## Ni₃GaBi intermetallic [P-6m2, no. 187]
DFT (LDA) results
mean atomic volume: 14.7 Å³ per atom

## rubidium potassium sulfide (RbKS₃) [Cmc2₁, no. 36], uniaxially strained by -3% along [001]
DFT-PBEsol results
remark: without LO-TO splitting
maximum zone-center phonon frequency (no LO-TO splitting): 454 cm-1

## tungsten rhenium oxide (WReO₆) [P4/mmm, no. 123]
DFT-PBEsol results
lattice parameter along the a axis: 5.345 angstrom
cell parameter along the c axis: 3.778 angstrom
crystallographic density D_x: 7.169 g cm⁻³
⟨d_NN⟩: 1.876 angstrom
shortest O–X distance (X in the first shell): 1.868 angstrom
d_max from O to its first coordination shell: 1.911 angstrom

## CoCu intermetallic [P6₃/mmc, no. 194]
EAM (force field) results
remark: without LO-TO splitting
maximum zone-center phonon frequency (no LO-TO splitting): 305 cm-1

## Ti₂CN [R-3m, no. 166], P = 7.5 GPa
PET-OMat-S (machine-learned potential) results
mean atomic volume: 9.6 Å³ per atom

## Mg₂HgSeTe₂ [I-4m2, no. 119], +2.4% equibiaxial strain in (001)
DFT-PBEsol results
mean atomic volume: 31.4 Å³ per atom

## Ag2CoIn3Sn2 [Pm]
DFT-PBE results
crystallographic density D_x: 7.949 g cm⁻³
⟨d_NN⟩: 2.734 angstrom
lattice parameter along the a axis: 5.887 angstrom
lattice constant b: 4.263 angstrom
cell parameter along the c axis: 7.131 angstrom
angle β between the conventional lattice vectors a and c: 91.12 degrees

## scandium indium gallium nitride (Sc₂InGa₃N₆) [P31m, no. 157]
PET-OMat-S (machine-learned potential) results
mean atomic volume: 13.5 Å³ per atom